DFT results

hybrid DFT (HSE06) run on BaGa2In2 [I4/mmm], +1.2% equibiaxial strain in (110) finished: lowest q = 0 optical phonon frequency ν_opt (minus sign if imaginary) = 26.02 1/cm
DFT (r2SCAN) run on TaCo2B4 [Immm] finished: room-temperature resistivity = 8.2 micro-ohm cm
DFT-PBEsol run on F6GaInMn [P312], +3% equibiaxial strain in (0001) finished: atomic volume = 16.6 Å^3/atom
DFT (r2SCAN) run on chalcopyrite CuInS2, -3% equibiaxial strain in (100) finished: calculated E_gap = 0.38 eV [expt.: unstrained CuInS2 (chalcopyrite, I-42d): band gap 1.55 eV (direct)]
DFT (r2SCAN) run on Mg2O4Zr [Pbam] (remark: without LO-TO splitting) finished: top zone-centre optical mode = 725 1/cm
hybrid DFT (HSE06) run on S4Sc2Zr [Cmmm] finished: ΘD (elastic) = 467.8 K
PET-OMat-S (machine-learned potential) run on La5Si [Cmmm] finished: GH = 17.50 GPa, polycrystalline Young's modulus (Hill) = 45.24 GPa, νH = 0.293, polycrystalline longitudinal elastic wave velocity vl = 3.070 km s⁻¹, vt (polycrystal) = 1.661 km s⁻¹, ΘD (elastic) = 174.7 K
DFT (r2SCAN) run on ordered ScZn0.75Mg0.25 [R-3m], lattice fixed to that of Sc4Zn3Al finished: density of states within about 0.2 eV of the Fermi energy = 0.773 states/eV per atom
B3PW91 run on LaTeF [P-6m2] finished: calculated direct band gap = 1.842 eV
RS-DDH run on BaO6SeW [P3] finished: calculated direct band gap = 5.702 eV
HSE12s run on W2IrCo [I4/mmm] finished: atomic volume = 13.8 Å^3/atom
hybrid DFT (HSE06) run on LaPt2ScZn [I-4m2], -3% equibiaxial strain in (001) finished: calculated E_gap = 0.00 eV
MACE-MPA-0 (machine-learned potential) run on AuCuS [Cmcm] finished: bulk modulus K = 53 GPa
DFT-PBEsol run on Rb2NaIrCl6 [Fm-3m] finished: ε(0) = 8.4
hybrid DFT (HSE06) run on Ni2AuCd [P4/mmm] finished: density of states within about 0.2 eV of the Fermi energy = 0.358 states/eV per atom, avg. Fermi velocity vF = 6.661 10⁵ m/s
r2SCAN+SOC run on Ca4N6SbTa [C2] finished: formation energy from the elements = -1.03 eV per atom
MACE-MPA-0+D3(BJ) (machine-learned potential) run on Ba2AlNbO6 [Fm-3m] finished: lowest q = 0 optical phonon frequency ν_opt (minus sign if imaginary) = 134.6 1/cm
DFT (LDA) run on NaLiSe2 [P-6m2] finished: bulk modulus K = 37 GPa
DFT (LDA) run on Co2Ti3Zn [P4/mmm] (remark: doubtful: it includes the strain energy of another functional's geometry) finished: formation energy from the elements = -0.35 eV per atom
HSE12s run on SrPdAg4 [P-6m2] finished: density of states within about 0.2 eV of the Fermi energy = 0.272 states/eV per atom
DFT-PBEsol run on ordered Mg0.5Hg0.5Se0.5Te0.5 [P3m1] finished: atomic volume = 30.6 Å^3/atom
hybrid DFT (HSE06) run on Ca3CdO4 [Pmmm], -1.5% (001) biaxial strain, out-of-plane dimension fixed finished: calculated direct band gap = 4.408 eV
DFT-PBEsol run on Au2BaGa2 [I4/mmm] finished: atomic volume = 22.4 Å^3/atom
DFT (LDA) run on ferroelectric LiNbO3 [R3c], +2% biaxial strain in the (0001) plane, other dimensions held finished: calculated E_gap = 3.48 eV [expt.: unstrained LiNbO3 (R3c): band gap 4.0 eV (approximate value)]